Simulation summary

triclinic BiSb3Si2O10 (P1) was studied in hybrid DFT (HSE06) (remark: doubtful: it includes the strain energy of another functional's geometry), where its mixing energy relative to Bi2SiO5 and Sb2SiO5 in the Cmc21 structure equals -0.982 meV/atom.